According to r2SCAN+rVV10, HoRh(110) on a HfGeTe4(010) substrate has a shortest distance across of 2.56 Å and an interface dipole of -0.543 eV.
According to r2SCAN+rVV10, hexagonal YSi2(10-10) on a Cu(100) substrate has a work of separation of 2.73 J/m², a shortest distance across of 2.22 Å and a contact potential of -0.0379 eV.
According to r2SCAN, the AlZr–a-Al2O3 interface (remark: a learned potential made the glass) has a work function of the parted electrode of 3.71 eV and a unrelaxed work of separation of 2.00 J/m².
According to r2SCAN+rVV10, Pnma Cr3C2(001) on I4mm BaSrTi2O6(110) [perovskite (100)] has a shortest distance across of 1.97 Å and an interface dipole of 0.417 eV.
At the r2SCAN level, the CaRu–a-ZrO2 interface (remark: a learned potential made the glass; this method failed a lab check: effective work function on HfO₂) shows an effective work function of 3.59 eV.
According to r2SCAN+rVV10, Sc2O2S(0001) on a Mg4Nb2O9(0001) substrate has a work of separation of 0.721 J/m², a shortest distance across of 2.03 Å and an interface dipole of 0.557 eV.
At the r2SCAN+rVV10 with HSE06 band edges level, a Ba2ZnN2(110)/InP(110) stack, lattice match 2 shows a valence offset (film less substrate) of -0.268 eV and a conduction offset (film less substrate) of -0.466 eV.
According to r2SCAN+rVV10, Ag(111)/MgAl2O4(001) (remark: this method failed a lab check: a work of adhesion's change between two substrates) has a work of separation of 0.630 J/m², a work of adhesion (at most twice the metal's surface energy) of 0.625 J/m² and a contact angle of 120 degrees.